[PBE0-D3(BJ)/SMD//B3LYP-D4 with no outer waters and a literature proton hydration energy] 1e⁻ reduction of aqueous [NiCl2(H2O)4]⁺ (remark: the same calculation in ωB97M-V/SMD missed its lab check; the method's mean absolute error on like measurements is 0.38 V; spin-contaminated): standard reduction potential vs SHE = 2.05 V
[r2SCAN] amorphous indium-zinc oxide (1:3 In:Zn), O atom (bonded to 4 Zn; 3.85 Å from the defect) at interstitial H (charge -1; as a hydroxyl; nearest metals In at 2.3 Å, Zn at 2.4 Å, Zn at 2.6 Å, In at 2.7 Å and Zn at 2.7 Å) (remark: not checked against measurements; a learned potential made the glass; it may ionize in a larger cell; metals trap two of the electrons, and in HSE06 such forms are almost never as stable as charge +1; without the cell's charged background, about 0.2 eV higher per unit of positive charge; with the core hole its sign may differ): initial-state O 1s binding-energy shift (relative to its element's mean in the defect-free film) = 0.12 eV, initial-state O 1s binding-energy shift (relative to the same atom without the defect) = 0.14 eV
[ωB97M-V without VV10//ωB97X-D3(BJ)] gaseous SnMe3(dmae), name: (2-dimethylaminoethoxo)trimethyltin (remark: not checked against measurements): mean static electronic polarizability = 20.8 Å³
[HSE06 (relaxed in HSE06)] substitutional nitrogen impurity (N_O) in amorphous InGaZnO4 prepared by melt quenching at 3 K/ps, at an O site originally bonded to Zn at 1.96 Å, Ga at 2.02 Å, In at 2.19 Å, In at 2.26 Å (remark: a learned potential made the glass; not checked against measurements, and a related check on crystals missed; one site in one model): effective correlation energy U = -0.43 eV
[RPBE on rescaled r²SCAN geometries] orthorhombic nickel monosilicide (Pnma, No. 62), freestanding 0.8-nm-diameter nanowire oriented along the [010] direction, 14 atoms per repeat, as Ni7Si7, 300 K, current along the wire (remark: not checked against measurements; partly reconstructed from the ideal cut; functionals differ widely on its moments; its moments gain little, and may vanish with more k-points): ballistic conductance (Fermi level shifted by -0.2 eV) = 3.02 G₀, ballistic conductance (Fermi level shifted by -0.1 eV) = 3.18 G₀, ballistic conductance (Fermi level shifted by +0.1 eV) = 4.63 G₀, ballistic conductance (Fermi level shifted by +0.2 eV) = 3.96 G₀
[r²SCAN-D4/SMD//B3LYP-D4] the aqueous cleavage of the Ge-O bond of GeCl(OH)2-OGeH3 (a cluster model of GeO2) by HF, 3 further explicit waters, etchant at 1 mol/L, associative path (remark: this method missed its lab check; the change with temperature is unreliable): log10 of the Eyring rate per bond in s⁻¹ (80 °C, 1 mol/L of etchant) = 6.8
[rev-vdW-DF2//r²SCAN+rVV10] clean W(110) surface, AlCl3 adsorbed on a full inhibitor layer of (dimethylamino)trimethylsilane (bound by SiMe3(NMe2) → SiC5H14N* + ½ H2; 2.0 per nm²), less one molecule per cell,, 1.48 nm² cell (remark: not checked against measurements): molecular adsorption energy (negative if bound) = -2.86 eV
[CCSD(T)//ωB97X-D3(BJ)] gaseous HfCl, name: hafnium monochloride (remark: not checked against measurements; not a one-electron transition, so may not be a spectrum's first strong band): vertical electron affinity = 0.37 eV
[ωB97M-V//r²SCAN+rVV10] adsorbed BCl3 on Si(111):Cl with every surface Si site bearing one Cl, coverage 0.87 per nm², intact (remark: not checked against measurements): adsorption energy (negative if bound) = -0.32 eV
[ωB97M-V/SMD//B3LYP-D4] transition state in the aqueous cleavage of the Sn-O bond of Sn(OH)3-OSn(OH)3 (a cluster model of SnO2) by acid hydrolysis with H3O⁺, 2 further explicit waters, etchant at 1 mol/L, hydrolysis; at this point: Sn-O breaks: Sn-O Wiberg bond order (bond to the leaving group) = 0.07, intrinsic atomic orbital charge on the central Sn = 2.01 e, intrinsic atomic orbital charge on the leaving O = -0.89 e
[r2SCAN] hexagonal gallium nitride (P6_3mc, No. 186), wurtzite structure, in shear on (10-11) along [-12-10], other stresses relaxed: distance between the Ga-N neighbours that the load stretches most (at 0% shear strain) = 1.949 Å, distance between the Ga-N neighbours that the load stretches most (at 1.4% shear strain) = 1.952 Å, distance between the Ga-N neighbours that the load stretches most (at 3.5% shear strain) = 1.958 Å, distance between the Ga-N neighbours that the load stretches most (at 7% shear strain) = 1.969 Å, distance between the Ga-N neighbours that the load stretches most (at 10.5% shear strain) = 1.979 Å, distance between the Ga-N neighbours that the load stretches most (at 14% shear strain) = 1.992 Å
[PBE0-D3(BJ)//ωB97X-D3(BJ)] gas-phase ion-pair formation e⁻ + SiMe2(NMe2)2 → SiMe2(NMe2)⁺ + NMe2⁻ + e⁻ (remark: not checked against measurements): thermochemical threshold energy at 0 K = 8.96 eV
[r²SCAN + spin-orbit coupling + Boltzmann transport with a constant mean free path] tetragonal Mo5Si3 (I4/mcm), r2SCAN structure (remark: the same calculation in r2SCAN missed its lab check): apparent carrier density from the size of the mean Hall coefficient at 295 K = 4.06 ×10²² cm⁻³, Hall mobility at 295 K per nm of mean free path = 0.950 cm²/(V s)
[r²SCAN+rVV10] 2×1-reconstructed (100) face of germanium with one hydrogen atom chemisorbed on every dimer atom, band of the bend of GeH bonded to three Ge (2 modes per cell) at the reacting site after the step Ge-H* + HfCl4 → Ge-HfCl3* + HCl, 1.3 nm² cell (remark: the product may have lower forms): harmonic wavenumber of the band's lowest mode = 551 cm-1, harmonic wavenumber of the band's highest mode = 573 cm-1
[scalar-relativistic r²SCAN] an isolated pair of neutral S and Cr atoms, lowest electronic state found, spin-unrestricted: expectation value of S² (1.8 Å apart) = 6.15, expectation value of S² (2 Å apart) = 6.34
[transition-state theory on HSE06-D3(BJ)//r²SCAN+rVV10] amorphous HfO2 with 6.7 OH/nm², reaction C4H10O3P* + H* → C4H10 + HO3P* at a full inhibitor layer of butylphosphonic acid (bound by BuPO3H2 + OH* → PC4H10O3* + H2O; 3.3 per nm²), 1.19 nm² cell (remark: r2SCAN+rVV10 missed its lab check on layers' densities and losses; one patch of a glass that a learned potential made; other bonds change too; with estimated vibrations): log10 of the rate constant of the forward reaction in s⁻¹ (250 °C) = -21.2